DFT results

Compound & Space group & System & Method & Remark & Result \\
\hline
a-InGaZnO$_{4}$ (6.9 OH/nm²) & - & band of the symmetric Si-H stretch of SiH2 bonded to two O (one mode per cell) at the reacting site after the step O-SiH3* + H2O → O-SiH2(OH)* + H2 (earlier: SiH3(NiPr2) binds at O-H and loses NiPr2 as HNiPr2), supercell cross-section 1.2 nm² & r2SCAN+rVV10 & not checked against measurements; one small patch, and a learned potential made the glass; the product may have lower forms & infrared intensity (per cell, field normal to the surface) 4.4 km/mol \\
intermediate of the gas-phase ligand exchange Ru(MeCp)2 + Al(CH3)3 → Ru(MeCp)(CH3) + Al(MeCp)(CH3)2 & - & singlet state, after bond formation but before bond cleavage & ωB97X-D3(BJ) & - & Ru-C distance (bond that the reaction breaks) 2.26 Å; Ru-C Mayer bond order (bond that the reaction breaks) 1.00; Al-C distance (bond that the reaction breaks) 2.10 Å; Al-C Mayer bond order (bond that the reaction breaks) 0.61; Ru-C distance (bond that the reaction forms) 2.24 Å; Ru-C Mayer bond order (bond that the reaction forms) 0.52 \\
reaction AlH(CH$_{3}$)$_{2}$* + Ti(CH$_{3}$)Cl$_{3}$* → AlH(CH$_{3}$)$_{2}$Cl* + Ti(CH$_{3}$)Cl$_{2}$* on the Al-terminated Al$_{3}$Ti(110) surface & - & - & rev-vdW-DF2 & this method puts whole depositions too far uphill & reaction energy (each species adsorbed separately) 0.28 eV \\
reaction MoH2(EtCp)2* → MoH2(cyclo[C(CH2CH2)CHCHCHCH])(EtCp)* + H* on Mo(110) & - & - & harmonic transition-state theory on optB88-vdW//rev-vdW-DF2 & the same calculation in rev-vdW-DF2 missed its lab check on barriers; an adsorbate's ring lies on the surface, and has nearly left its metal; it probably has a faster way to split & log10 of the forward rate constant in s⁻¹ (200 °C) 5.5; log10 of the forward rate constant in s⁻¹ (300 °C) 6.6; log10 of the forward rate constant in s⁻¹ (400 °C) 7.5; log10 of the backward rate constant in s⁻¹ (300 °C, per site at unit coverages) 2.4 \\
reaction between surface-bound SiH$_{4}$ and one iodine adatom that leaves SiH$_{3}$ and HI adsorbed on the Si-terminated (10$\bar{1}$1) face of hexagonal MoSi$_{2}$ & - & - & RPBE//rev-vdW-DF2 & the surface itself rearranges; only an estimate, as no saddle converged & activation barrier from the separately adsorbed reactants 1.56 eV \\
amorphous ternary oxide containing indium and gallium in a mole ratio of 1 to 5 & - & O atom (bonded to 1 In and 2 Ga; 3.10 Å from the defect) at an O vacancy (charge 0; the missing O was bonded to 3 Ga; nearest metals Ga at 1.7 Å, Ga at 2.2 Å, Ga at 2.2 Å, Ga at 3.4 Å and Ga at 3.5 Å) & HSE06 on r2SCAN geometries & such values missed their lab check; a learned potential made the glass; includes a lasting rearrangement of the glass & quadrupole coupling C_Q of ¹⁷O 3.65 MHz \\
uncoated rutile-phase TiO$_{2}$(110) & - & ordered monolayer of the carboxylic acid C13H23F3O2 (R-COOH → RCOO* + H*, R = 12,12,12-trifluorododecyl, H* on a surface anion), Γ = 2.61 molecules nm⁻², 1/cell & optB88-vdW on rev-vdW-DF2 geometries & this kind of calculation missed its lab check; sensitive to the slab's thickness; such changes were mostly too negative & change in work function on coating (the step in the vacuum level, with no band bending) -0.34 eV \\
alpha-cristobalite SiO$_{2}$ (101) surface carrying 4.9 × 10¹⁴ single silanols/cm² & - & band of the C-C stretch of CH bonded to two C and Ru (mixed with the bend of CH bonded to two C and Ru; the higher in wavenumber of 2 such; 2 modes per cell) at the reacting site before the step O-Ru(C5H5)* + H2O → O-Ru(OH)* + CpH (earlier: RuCp2 binds at O-H and loses Cp as CpH), supercell cross-section 1.6 nm² & rev-vdW-DF2 & - & mean length of the stretching bonds 1.442 Å \\
amorphous phase of In-Ga-Zn-O with 4:1:1 cation stoichiometry & - & In atom (bonded to 5 O; 3.57 Å from the defect) at an O vacancy (charge +2; the missing O was bonded to 3 In and 1 Ga; nearest metals Ga at 2.3 Å, In at 2.6 Å, In at 2.6 Å, In at 2.6 Å and Zn at 2.7 Å) & HSE06 on r2SCAN geometries & such values missed their lab check, which had only other elements; a learned potential made the glass & quadrupole coupling C_Q of ¹¹⁵In 197 MHz \\
SiO$_{2}$ on the polar planes of SiC (4H polytype) & - & O atom (bonded to 2 Si at 1.61 to 1.62 Å with an angle of 156°; 3.1 Å from the defect's centre; 2.0 Å into the amorphous SiO2 from the interface at the C face (000-1) of 4H-SiC) at a C dangling bond (backed by three Si) with P in place of the C (charge 0; 0.3 Å into the 4H-SiC from the interface at the C face (000-1) of 4H-SiC) in a stack & PBEsol ΔSCF on HSE06 geometries & atoms' shifts narrowly missed their lab check; one small model of the interface & core-level O 1s binding-energy shift (relative to the mean line inside the amorphous SiO2 without the defect) -0.37 eV; initial-state part of the O 1s shift (relative to the mean line inside the amorphous SiO2 without the defect) 0.07 eV; final-state (screening) part of the O 1s shift (relative to the mean line inside the amorphous SiO2 without the defect) -0.44 eV \\
α-aluminum oxide & R$\bar{3}$c & Ta interstitial (Ta$_{\mathrm{i}}$), charge -1, spin 1, about C1 symmetry, nucleus: Ta with 5 O at 2.14 to 2.23 Å and 2 Al at 2.34 Å, part of the defect and with the most spin & HSE06 & transition-metal guests' couplings missed their lab check; this charge is never the stable one; the ground state is unsure; the orbital term is left out, and may be large; the isotropic part lacks core polarization; in a test radical the isotropic part was over 25% off the all-electron value & axial ¹⁸¹Ta hyperfine coupling b (A∥ = a + 2b) -8.36 MHz \\
subsurface interstitial Cl under the Al-terminated NiAl(100) surface & - & 1.5 Cl atoms/nm², most stable site 2.15 to 4.3 Å deep & r2SCAN+rVV10 on rescaled rev-vdW-DF2 geometries & the same calculation in rev-vdW-DF2 missed its lab check on pure metals; a host atom moved far off its site; metastable, as a structure with a displaced host atom lies over 1 eV lower & energy relative to Cl on the surface 8.17 eV \\